First-principles data

formula; space group; theory; volume per atom [Å^3/atom]
PdMgK2F6; No. 123; DFT (r2SCAN); 14.2
Fe3Mn2Li3O8; No. 3; DFT (r2SCAN); 9.2